We ran the study of a defect (r²SCAN, against HSE06's band edges, with one trapped carrier's self-interaction removed) on Cd_Sc in cubic Sc3Ga5O12 in Ia-3d and found that its defect formation energy at mid-gap under the most favorable growth conditions is -0.19 eV and its defect formation energy E_f (most stable site, EF at mid-gap, growth conditions favoring the defect) is -0.19 eV.
We ran the study of a defect (r²SCAN+rVV10, against HSE06's band edges) on Co on Ga's site in AgMg2GaTe4 in I-42m and found that its defect formation energy at mid-gap under the most favorable growth conditions is 0.68 eV.